Simulation summary

When PdSiGe2P2 in P1 is calculated with WC (remark: doubtful: it includes the strain energy of another functional's geometry), the alloy formation enthalpy from the P1 parent compounds PdSi$_3$P$_2$ and PdGe$_3$P$_2$ is 13.30 meV per atom.